Computed values

A nearest-neighbor B_Si–Se_Si pair in diamond cubic silicon (Fd-3m) (charge +1, atom: B with 3 Si at 2.08 Å and 1 Se at 2.46 Å, part of the defect) was studied in HSE06 ΔSCF on r2SCAN geometries (remark: such values missed their lab check, which had only other elements; one k-point can split like atoms by about 0.3 eV), where its B 1s core-level binding energy shift relative to substitutional B on the Si site in charge state -1 equals 1.87 eV.